surface step CH2C(C)C* + O* → CHC(C)C* + OH* on the (10-15) face of ruthenium by rev-vdW-DF2 => C-H distance in the transition state (breaking bond) 1.51 Å, H-O distance in the transition state (forming bond) 1.15 Å, magnitude of the transition state's imaginary frequency (rigid slab) 1253 cm-1, net Bader charge on the adsorbate in the transition state -1.73 e, zero-point correction to the forward barrier -0.17 eV